First-principles data

- amorphous indium zinc oxide with an atomic In:Zn ratio of 2:1, In atom (bonded to 5 O at 2.08 to 2.26 Å), defect-free quenched configuration #4: LAK on r²SCAN geometries (remark: such values missed their lab check, which had only other elements; a learned potential made the glass) ¹¹⁵In nuclear quadrupole coupling constant (C_Q) 159 MHz
- hexagonal gallium nitride, defect pair of a substitutional Fe impurity at the Ga site and a vacant Ga site, total magnetic moment 5 μB for q = -1 and 6 μB for q = -2: r²SCAN + one-dimensional multiphonon theory with HSE06 coupling (remark: may be a broken-symmetry spin state; the spin is unsure; a lower electronic state was found; from an extrapolated curve; other routes probably dominate; such values missed their lab check badly, and real capture can be far faster) direct NMP hole capture cross section, 300 K, charge state -2 6e-20 cm²
- ZnTe:Al (F-43m, [Al] = 1.1×10²¹ cm⁻³, 6.25% of the Zn sublattice), without spin-orbit coupling, r2SCAN+rVV10 cell size and shape kept as before doping, periodically spaced neutral dopants: TASK on r²SCAN geometries (remark: the same calculation in HSE06 missed its lab check; the sampled k-points may miss some valleys) blue shift of the absorption edge of the undoped host at the same electron concentration in jellium 0.643 eV, optical effective mass of the undoped host with the same number of electrons added in a jellium background 0.301 m₀, unscreened plasma frequency of the undoped host with the same number of electrons in a jellium background 2.26 eV
- Mg-Mo co-doped m-HfO2 (P21/c), 3.12 cat% Mg and 3.12 cat% Mo, stress-free, Hf30MgMoO64 SQS supercell, one configuration: DFT (PBEsol) (remark: not checked against measurements) smallest pseudocubic lattice constant 5.089 Å, intermediate-length cell edge in the pseudocubic setting 5.166 Å, maximum pseudocubic lattice parameter 5.265 Å
- clean β-Si3N4 (0001) surface after reconstruction, one impact of a neutral 50 eV Ar atom, normal incidence, impact line 0.67 Å from a N atom 0.5 Å below the top and 1.64 Å from a Si atom 0.9 Å below the top, slab at 0 K: DFT (r2SCAN) (remark: not checked against measurements; one trajectory, not a mean) net energy change of the relaxed slab plus any departed species at rest, relative to the pristine slab and the free projectile 4.60 eV
- clean C54-TiSi2(001) slab, surface Ti atom (bonded to H and 7 Si, and to Si of the adsorbate; level with the adsorbate-free surface's top heavy atom) beside intact adsorbed SiH2(NHtBu)2, areal coverage of 0.64 per square nanometer: r²SCAN ΔSCF on r²SCAN+rVV10 geometries (remark: its lab check passed, but had no case like this; the thin slab distorts; the surface is metastable, as it has a lower form; its calibration, in a metal, may not carry over; at best metastable, as a reacted form is lower) Ti 2p3/2 binding energy (referenced to the Fermi level, calibrated to one measured line) 453.84 eV
- bare Ni(111), surface Ni atom (bonded to H and 9 Ni, and to S of the adsorbate; 0.1 Å above the adsorbate-free surface's top heavy atom) beside reacted EtSH (split into C2H5S (on Ni) and H (on Ni)), coverage 1.20 per nm²: RPBE ΔSCF on r²SCAN+rVV10 geometries (remark: its lab check passed, but had no case like this; its calibration, in a metal, may not carry over; other products may be lower; about the mean of a spin-split line) Ni 2p3/2 binding energy (referenced to the Fermi level, calibrated to one measured line) 852.33 eV
- amorphous In-Ga-Zn oxide (In:Ga:Zn = 2:1:2), Zn atom (bonded to 4 O; 2.38 Å from the defect) at interstitial H (charge +1; as a hydroxyl; nearest metals Zn at 2.4 Å, In at 2.7 Å, In at 2.7 Å, In at 2.8 Å and Zn at 2.9 Å): DFT (r2SCAN) (remark: not checked against measurements; a learned potential made the glass; without the cell's charged background, about 0.2 eV higher per unit of positive charge; with the core hole its sign may differ) initial-state contribution to the Zn 1s binding energy shift from the average over Zn atoms in the defect-free film 0.33 eV, initial-state Zn 1s core-level binding energy shift relative to the same atom in the defect-free structure 0.02 eV
- a free-standing (001) film of 6 cation layers cut from antipolar orthorhombic (Pbca) ZrO2, indexed on a 10.1 × 5.3 × 5.1 Å cell, bare, doped with 1 La for Zr and 1 interstitial H per 53 Å² cell, dopants in the outermost cation layer: one-shot HSE06 on r²SCAN+rVV10 orbitals and geometries (remark: not checked against measurements; includes a lasting rearrangement of the host; the k-mesh can miss a band edge) IP (surface near the dopants) 7.37 eV, ionization energy at the surface far from the dopants 7.75 eV, electron affinity (EA) at the face closest to the dopants 2.29 eV, electron affinity χ on the far side of the film 2.67 eV, theoretical energy gap (counting any surface states) 5.08 eV
- hydroxylated m-HfO2(-111) with terminal and bridging OH coverages of 2.3 and 2.3 nm⁻², Hf atom (in C8H18HfO2; bonded to 2 O, and to 3 O of the surface) of the adsorbed product of the step O-H* + O-Hf(OtBu)3* → (O)2Hf(OtBu)2* + tBuOH (earlier: Hf(OtBu)4 binds at O-H and loses OtBu as tBuOH), areal coverage of 0.76 per square nanometer: r²SCAN ΔSCF on r²SCAN+rVV10 geometries (remark: its lab check passed, but had no case like this; the product may have lower forms; less sure for a transition metal in a compound) Hf 4f7/2 BE shift from the substrate signal -0.33 eV, initial-state component of the Hf 4f7/2 binding energy shift with respect to the substrate line -0.54 eV, Hf 4f7/2 core-level shift from the substrate line (final-state part only) 0.21 eV
- the reaction Ru(C2H5)Cp(CO)2* + O* → Ru(cyclo[CCHCHCHCH])(C2H5)(CO)2* + OH* on Ru(10-11): harmonic transition-state theory on r²SCAN+rVV10//rev-vdW-DF2 (remark: the same calculation in rev-vdW-DF2 missed its lab check on barriers) lg(kf/s⁻¹) at 200 °C, site-normalised, unit coverages 4.2, lg(kf/s⁻¹) at 300 °C, site-normalised, unit coverages 5.8, lg(kf/s⁻¹) at 400 °C, site-normalised, unit coverages 7.0
- amorphous indium gallium zinc oxide with an atomic ratio of In:Ga:Zn = 1:4:1, O atom (bonded to 1 In, 1 Ga and 1 Zn; 2.01 Å from the defect) at interstitial H (charge -1; as a hydroxyl; nearest metals Ga at 2.5 Å, In at 2.7 Å, In at 2.8 Å, In at 3.2 Å and Ga at 3.2 Å): DFT (r2SCAN) (remark: such values missed their lab check; a learned potential made the glass; metals trap two of the electrons, and in HSE06 such forms are almost never as stable as charge +1) ¹⁷O quadrupolar coupling constant C_Q 4.54 MHz, η (EFG) 0.56
- reaction CH3C(O)O* + O* → CH2C(O)O* + OH* on the Rh(100) surface: r²SCAN+rVV10//rev-vdW-DF2 (remark: not checked against measurements) energy change of the surface reaction, each species adsorbed on its own -0.19 eV
- rock-salt lead selenide, Ru interstitial, atoms exchanged with reservoirs of the pure elements: hybrid DFT (HSE06) (remark: a lower state may be missing; a hybrid suits this metal reservoir poorly; not checked against measurements) midgap formation energy 2.29 eV, favoured charge state with the Fermi energy at the middle of the band gap 1 e, defect formation energy ΔHD,q (q = +3, EF = EV) 1.73 eV, defect formation energy ΔHD,q (q = +2, EF = EV) 1.74 eV, defect formation energy ΔHD,q (q = +1, EF = EV) 1.93 eV, defect formation energy ΔHD,q (q = 0, EF = EV) 2.63 eV
- amorphous In-Ga-Zn oxide (In:Ga:Zn = 10:1:1), O atom (neighbours Zn at 1.94 Å (which has 5 O), In at 2.17 Å (6 O), In at 2.18 Å (6 O), In at 2.38 Å (6 O)), defect-free, quenched sample 5, 1 eV broadening, energy scale calibrated to ZnO's measured peak: r²SCAN with half a core hole (remark: such values missed their lab check; a learned potential made the glass) O K-edge XANES onset energy at σ = 0.25 Mb 531.50 eV, centre of gravity of the oxygen K-edge X-ray absorption spectrum over 528–548 eV 538.26 eV, position of the 1st of 3 absorption peaks at the O K edge 533.3 eV, E_peak (O K-edge XAS, 2nd of 3 peaks) 535.5 eV, O K-edge photoabsorption peak location (no. 3 of 3) 538.5 eV
- monoclinic ZrO2 (space group P21/c), Ru on Zr's site, charge +1, spin 3/2, about C1 symmetry, nucleus: Zr with 7 O at 2.04 to 2.25 Å, 3.2 Å from the atom with the most spin: PBEsol on HSE06 geometries (remark: not checked against measurements; the sign means little, as η is near 1) ⁹¹Zr nuclear quadrupole coupling constant (NQCC) -19.0 MHz